Computed values

low-density a-InGaZnO4 model with ρ = 5.53 g·cm⁻³, O atom (bonded to 1 In, 1 Ga and 1 Zn; 2.66 Å from the defect) at an O vacancy holding one H (charge -1; as H on metal; the missing O was bonded to 2 In, 1 Ga and 1 Zn; nearest metals Zn at 1.9 Å, Ga at 2.0 Å, In at 2.6 Å, In at 2.8 Å and Ga at 3.2 Å)
functional: DFT (r2SCAN)
remark: such values missed their lab check; a learned potential made the glass; metals trap two of the electrons, and in HSE06 such forms are almost never as stable as charge +1
C_Q(¹⁷O): 5.79 MHz
quadrupole asymmetry parameter η: 0.76